Simulation summary

Calculations on Ca on Ga's site next to Sc on Ga's site in wurtzite GaN (space group P63mc) (charge 0, spin 1/2, about C1 symmetry, nucleus: Ga with 4 N at 1.92 to 1.96 Å, 1.96 Å from the atom with the most spin, the higher in isotropic coupling's size of 2 such) with DD-PBE0 on HSE06 geometries (remark: the isotropic part lacks core polarization) yield a ⁶⁹Ga isotropic hyperfine coupling of -91.6 MHz and a b(⁶⁹Ga) (axial hf term, A∥ = a + 2b) of 1.69 MHz.